| Crystal | System | Theory | Remark | ²H C_Q [MHz] | Asymmetry ηQ of the quadrupole coupling tensor |
|---|---|---|---|---|---|
| InGaZnO₄ (amorphous, quench rate = 270 K/ps) | H atom (neighbours Ga at 1.53 Å (which has 3 O); nearest O at 2.58 and 2.63 Å) at an O vacancy holding one H (charge +1; as H on metal; the missing O was bonded to 1 In and 3 Zn; nearest metals Zn at 1.9 Å, Zn at 2.3 Å, In at 2.6 Å, Zn at 2.9 Å and Ga at 3.2 Å) | r2SCAN | such values missed their lab check, which had only other elements; a learned potential made the glass; includes a lasting rearrangement of the glass | 0.089 | 0.01 |